Computed values

With HISS, we obtain for Sn2Pb3Se2Te3 [R3m] a computed lowest direct bandgap of 0.585 eV.

With HSE06, we obtain for the mercury beryllium zinc telluride HgBeZnTe3 [P3m1] a computed lowest direct bandgap of 1.437 eV and a directionally averaged hole effective mass (harmonic mean) of 0.252 m₀.

Calculations on Al3GaP3As [Pm] with HSE06 yield a computed lowest direct bandgap of 2.248 eV.

Calculations on Ag2HfI6 [R-3] with evGW0@r2SCAN yield a computed lowest direct bandgap of 3.052 eV.

Calculations on the sodium copper arsenide Na2CuAs [Cmcm] (-2% uniaxial strain along [001]) with PBEsol yield a computed lowest direct bandgap of 0.706 eV.

Calculations on Zn5S2SeTe2 [R3m] with r2SCAN yield a computed lowest direct bandgap of 0.854 eV.

With HSE06, we obtain for sodium hydrogen selenide [C2] (on the lattice of NaHS) a computed lowest direct bandgap of 3.776 eV.

Calculations on GeSSe [P3m1] (on the lattice of HfSSe) with HSE06+D3(BJ) yield a computed lowest direct bandgap of 1.139 eV.

With HSE06, we obtain for the magnesium cadmium sulfide Mg2Cd3S5 [R-3m] (+2% biaxial strain in the (10-10) plane, other dimensions held) a computed lowest direct bandgap of 2.314 eV.

With r2SCANh+SOC, we obtain for the calcium selenide CaSe3 [Pc] (on the lattice of BaSe3) (remark: doubtful: it relaxed to a cell whose proportions differ from the given one's by over 8%) a computed lowest direct bandgap of 1.594 eV.

With RS-DDH, we obtain for HfSi4C5 [P3m1] a computed lowest direct bandgap of 2.004 eV.

Calculations on the zirconium platinum sulfide Zr2PtS6 [P-3m1] with rVV10 yield a computed lowest direct bandgap of 1.156 eV.

Calculations on ZnMgGeSe4 [I-4] (on the lattice of ZnCdGeSe4) with HSE06 yield a computed lowest direct bandgap of 2.845 eV.

With HSE12, we obtain for the scandium gallium aluminum nitride Sc2GaAlN4 [P4/mmm] (at 4.5 GPa) a computed lowest direct bandgap of 2.273 eV.

Calculations on Zn2SSe [P-4m2] (+1.6% biaxial strain in the (001) plane) with HLE17 yield a computed lowest direct bandgap of 2.627 eV.

Calculations on B2AsSb [P-4m2] (+1.5% shear strain between [100] and [001]) with HSE06 yield a computed lowest direct bandgap of 1.471 eV, an elastic strain energy of 1.433 meV atom⁻¹ and a τ_shear of 1.952 GPa.

With HSE06, we obtain for Si5C [I-4m2] (on the lattice of Ge5C) (remark: doubtful) a computed lowest direct bandgap of 0.304 eV.

With HSE06, we obtain for the cadmium mercury zinc telluride Cd3HgZn2Te6 [P3m1] a computed lowest direct bandgap of 1.072 eV.

With r2SCAN0, we obtain for MgCd2Zn2O5 [R3m] a computed lowest direct bandgap of 2.720 eV.

With WC, we obtain for ferroelectric LiTaO3 [R3c] a computed lowest direct bandgap of 3.876 eV. Measurements on it find a smallest direct gap of 4.9 eV (298 K).

Calculations on Cd3Se2Te [P3m1] (+3% biaxial strain in the (0001) plane) with PBEsol yield a computed lowest direct bandgap of 0.173 eV.

With HSE12, we obtain for BaCaZnBi2 [Cmc21] (+1% biaxial strain in the (001) plane) a computed lowest direct bandgap of 0.594 eV.

Calculations on SiN [Pnnm] with RS-DDH yield a computed lowest direct bandgap of 3.775 eV.

With HSE06, we obtain for trigonal GST-147 (+1.5% uniaxial strain along [11-20]) a computed lowest direct bandgap of 0.481 eV.

With r2SCANh, we obtain for bromellite (beryllium oxide) (+5.4% shear strain between [0001] and [1-100]) a computed lowest direct bandgap of 9.280 eV. When unstrained BeO (P63mc) is measured, the band gap is 10.6 eV.

With HSE06, we obtain for greenockite (cadmium sulfide) (+1.5% biaxial strain in the (11-20) plane) a computed lowest direct bandgap of 2.022 eV. Experiment gives unstrained CdS (P63mc) a band gap of 2.5 eV (298 K).

Calculations on Ba3Sb2O8 [R-3m] (-1.2% biaxial strain in the (0001) plane) with DSH yield a computed lowest direct bandgap of 6.479 eV.

Calculations on SiGe [R-3m] with HSE06 yield a computed lowest direct bandgap of 1.244 eV.

With evGW@r2SCAN, we obtain for strontium thioaluminate [I422] (on the lattice of BaAl2S4) a computed lowest direct bandgap of 5.784 eV.

Calculations on Ga4CdP4Se [R3m] (+1% uniaxial strain along [0001], other dimensions held) with GW (G₀W₀@PBE) yield a computed lowest direct bandgap of 1.975 eV.

With evGW0@r2SCAN, we obtain for Ba4PbO5 [I4] (+3% biaxial strain in the (001) plane, other dimensions held) a computed lowest direct bandgap of 3.881 eV.

Calculations on wurtzite AlSb [P63mc] with DD-RSH-CAM yield a computed lowest direct bandgap of 1.572 eV. As measured, AlSb (zincblende, F-43m) has a smallest direct gap of 2.32 eV (77 K, optical).